DFT results

Within r²SCAN, Fe6RhIr (P4/mmm) is found to have a magnetic moment of 2.40 μ_B/atom. vanadium(III) phosphate (P6_3mc) was studied in r2SCAN+U, where its magnetic moment equals 0.00 μ_B/atom. Within r2SCAN+rVV10, Y2MnFe (R3m) is found to have a magnetic moment of 0.14 μ_B/atom. HfCuIn (Cmcm) was studied in r²SCAN, where its magnetic moment equals 0.00 μ_B/atom. Ta6Mo5Cr (Immm) was studied in r²SCAN, where its magnetic moment equals 0.00 μ_B/atom. Within r²SCAN, chromium gallium carbide (R3m) is found to have a magnetic moment of 0.00 μ_B/atom. La5GeSi2 (I4/mcm) was studied in r²SCAN, where its magnetic moment equals 0.12 μ_B/atom. Sr2GaIrO6 (C2/m) was studied in r²SCAN, where its magnetic moment equals 0.00 μ_B/atom. Within r²SCAN, AgCd3Hf3F20 (P6_3/m) is found to have a magnetic moment of 0.00 μ_B/atom. RbNpVBr6 (P-31c) was studied in r2SCAN+U+rVV10, where its magnetic moment equals 0.00 μ_B/atom. Na2MnCl4 (Pbam) was studied in r2SCAN+U, where its magnetic moment equals 0.00 μ_B/atom. RbScPuBr6 (P-31c) was studied in r2SCAN+U, where its magnetic moment equals 0.67 μ_B/atom. Within r²SCAN, FeUSe3 (Cmcm) is found to have a magnetic moment of 0.00 μ_B/atom. Within r²SCAN, MgZrAg2 (P4/mmm) is found to have a magnetic moment of 0.21 μ_B/atom. LiNi2TeO6 (R3) was studied in r2SCAN+U, where its magnetic moment equals 0.00 μ_B/atom. Within r²SCAN, NaSr3PtO6 (R-3c) is found to have a magnetic moment of 0.09 μ_B/atom. Within r²SCAN, HfMnAl2 (Cmcm) is found to have a magnetic moment of 0.70 μ_B/atom. CaTiF5 (P2_1/c) was studied in r2SCAN+U, where its magnetic moment equals 0.14 μ_B/atom. Within r2SCAN+rVV10, La6As5 (C2/m) is found to have a magnetic moment of 0.09 μ_B/atom. Within r²SCAN, FeCo7Rh2 (P-1) is found to have a magnetic moment of 1.79 μ_B/atom. Within r2SCAN+U, CuGaRhO4 (Imma) is found to have a magnetic moment of 0.00 μ_B/atom. Within r²SCAN, V4Co2Si5 (Ibam) is found to have a magnetic moment of 0.00 μ_B/atom. Within r²SCAN, MnPt2Zn (I4/mmm) is found to have a magnetic moment of 0.00 μ_B/atom. Within r2SCAN+U, MnVF4 (P2_1/c) is found to have a magnetic moment of 0.00 μ_B/atom.